Task: estimate the transition-state theory with Eckart tunneling on ωB97M-V//ωB97X-D3(BJ) result for the gas-phase proton-transfer reaction Zn(C2H5)2 + CH3OH → Zn(C2H5)(CH3O) + C2H6 (remark: this method missed its lab check on rates).
Answer: log10 of the reaction efficiency k/k_coll at 100 °C in the high-pressure limit -13.1, log10 of the reaction efficiency k/k_coll at 200 °C in the high-pressure limit -11.5, log10 of the reaction efficiency k/k_coll at 300 °C in the high-pressure limit -10.4 and log10 of the reaction efficiency k/k_coll at 400 °C in the high-pressure limit -9.6

Task: estimate the transition-state theory with Eckart tunneling on ωB97M-V//ωB97X-D3(BJ) result for the gas-phase proton-transfer reaction Rh(CH2CHCH2)(CO)2 + HI → RhI(CO)2 + CH3CHCH2 (remark: this method missed its lab check on rates).
Answer: log10 of the reaction efficiency k/k_coll at 100 °C in the high-pressure limit -7.3, log10 of the reaction efficiency k/k_coll at 200 °C in the high-pressure limit -6.8, log10 of the reaction efficiency k/k_coll at 300 °C in the high-pressure limit -6.4 and log10 of the reaction efficiency k/k_coll at 400 °C in the high-pressure limit -6.1